{"formula": "C13H11AgClN3", "sg": "P-1, #2", "xc": "r2SCAN+rVV10 shifted to the HSE06 gap", "onset of direct absorption at 1 per μm [eV]": 3.22, "calculated onset above band gap [eV]": 0.06, "onset of direct absorption at 10 per μm [eV]": 3.24, "direct absorption at 589 nm [per μm]": 0.00, "efficiency of an ideal solar cell 0.5 μm thick by direct absorption [%]": 2.6}